First-principles data

an O vacancy near the interface of amorphous La2O3 on amorphous SiO2 (3.3 Å into the amorphous SiO2 from interface 1, at a site bonded to 2 Si) was studied in HSE (remark: one site in one model; a metastable level; this method missed its lab check), where its Et − Ev (+1/0), a-SiO2 equals 2.29 eV, its EC − Et (+1/0, a-SiO2) equals 5.18 eV, its Et − Ev (0/-1), a-La2O3 equals 4.26 eV, its EC − Et (0/-1, a-La2O3) equals 0.47 eV, its Et − Ev (0/-1), a-SiO2 equals 6.28 eV and its EC − Et (0/-1, a-SiO2) equals 1.20 eV. Within HSE, V_O defect in the interface region of SiO2 on Si(001) (distance to interface 2 = 3.1 Å, in a-SiO2, Si coordination number 2) (remark: one site in one model; one charge is only metastable; its rebonding leaves an atom further out short of a bond; the defect moves or rebonds away from this site; this method missed its lab check) is found to have an Et − Ev (0/-2), a-SiO2 of 6.37 eV, an EC − Et (0/-2, a-SiO2) of 1.10 eV, a thermodynamic charge-state transition energy (-1/-2) from the top of the silicon valence band of 2.30 eV, a distance of the (-1/-2) trap level below EC of Si of -1.17 eV, an Et − Ev (-1/-2), a-SiO2 of 6.10 eV and an EC − Et (-1/-2, a-SiO2) of 1.37 eV. O interstitial defect in the vicinity of the orthorhombic Hf0.5Zr0.5O2(100)/a-SiO2 interface (5.6 Å into the orthorhombic Hf0.5Zr0.5O2 from interface 2, bonded to 2 Hf + 1 O at charge 0, bonded to 2 Hf + 1 Zr at charge -2) was studied in HSE (remark: one site in one model; a metastable level; this method missed its lab check), where its Et − Ev (-1/-2), a-SiO2 equals 2.13 eV and its EC − Et (-1/-2, a-SiO2) equals 5.34 eV. Within HSE, interstitial H near the interface of SiO2 on GaN(1-100) (3.3 Å into the amorphous SiO2 from interface 1, bonded to 1 O at charge +1, bonded to 1 Si at charge -1) (remark: one site in one model; one charge is only metastable; its depth differs with its charge; this method missed its lab check) is found to have an Et − Ev (+1/-1), a-SiO2 of 4.24 eV and an EC − Et (+1/-1, a-SiO2) of 3.24 eV. a near-interface oxygen interstitial in SiO2/4H-SiC(11-20) (1.0 Å from interface 2 in a-SiO2, bonded to 2 Si for q = +2 and to 2 Si for q = -2) was studied in HSE (remark: one site in one model; includes a wider rearrangement of the stack; the defect moves or rebonds away from this site; its depth differs with its charge; this method missed its lab check), where its Et − Ev (+1/0), a-SiO2 equals 4.23 eV and its EC − Et (+1/0, a-SiO2) equals 3.25 eV. Within HSE, a missing O atom near the interface of SiO2 on a relaxed Si0.25Ge0.75(001) substrate (distance to interface 1 = 4.0 Å, in a-SiO2, Si coordination number 2) (remark: one site in one model; one charge is only metastable; not converged with the cell's size; this method missed its lab check) is found to have an Et − Ev (+2/0), a-SiO2 of 2.56 eV and an EC − Et (+2/0, a-SiO2) of 4.91 eV. Within HSE, a regular Si-Si bond near the interface of SiO2 on Si0.5Ge0.5(001) strained to Si (1.5 Å into the Si0.5Ge0.5 from interface 1, at a site bonded to 1 Ge + 1 O + 2 Si) (remark: one site in one model; one charge is only metastable; this method missed its lab check) is found to have an Et − Ev (0/-1), a-SiO2 of 4.85 eV and an EC − Et (0/-1, a-SiO2) of 2.62 eV.